compound	symmetry	system	functional	theoretical band gap [eV]
lithium tantalum oxide (Li₅TaO₅)	C2/m	ε = +1.6% along [100], all other strain components zero	GGA-PBE	3.73
Ga3Al2P5	R3m	on the lattice of Ga3Al2As5	DFT-LDA	1.11